{"compound": "(101) face of alpha-cristobalite SiO2 carrying 4.9 hydroxyls per square nanometre as single silanols", "system": "Co atom (in a molecule with no bond to the surface; bonded to 5 C and Co; one of 2 alike) of intact adsorbed dicobalt hexacarbonyl tert-butylacetylene, surface coverage 0.61 nm⁻²", "method": "r²SCAN on r²SCAN+rVV10 geometries", "Bader charge on Co in the ground state [e]": 0.55, "atoms-in-molecules (AIM) charge on Co with the core vacancy present and its charge counted [e]": 0.39, "ΔN_Bader of the adsorbate (core-hole state minus ground state, overestimates charge transfer)": 0.04}
{"compound": "clean Co(0001)", "system": "surface Co atom (bonded to 9 Co, and to O of the adsorbate; level with the adsorbate-free surface's top heavy atom; one of 3 alike) beside reacted SOCl2 (split into S (on Co), O (on Co) and 2 × Cl (on Co)), surface coverage 1.19 nm⁻²", "method": "r²SCAN on r²SCAN+rVV10 geometries", "remark": "other products may be lower", "Bader charge on Co in the ground state [e]": 0.29, "atoms-in-molecules (AIM) charge on Co with the core vacancy present and its charge counted [e]": 0.13, "spin magnetic moment localised on the cobalt site in the ground state (GS) [Bohr magnetons]": 1.91, "site-resolved Co spin moment after core-hole creation [Bohr magnetons]": 0.58}
{"compound": "clean Ru(0001)", "system": "Co atom (bonded to 10 C) of intact adsorbed CoCp2, surface coverage 0.99 nm⁻²", "method": "r²SCAN on r²SCAN+rVV10 geometries", "remark": "may be in another magnetic state", "Bader charge on Co in the ground state [e]": 0.71, "atoms-in-molecules (AIM) charge on Co with the core vacancy present and its charge counted [e]": 0.55, "ΔN_Bader of the adsorbate (core-hole state minus ground state, overestimates charge transfer)": 1.10}